SevenNet-0 (machine-learned potential) predicts that La2RuCuC [P4/mmm] has a minimum optical phonon frequency ω_min at the Γ point (imaginary modes negative) of -69.40 cm^-1.
r²SCAN+rVV10 gives Hf2SnSe4Te2 [P3m1] a calculated energy band gap of 0.00 eV.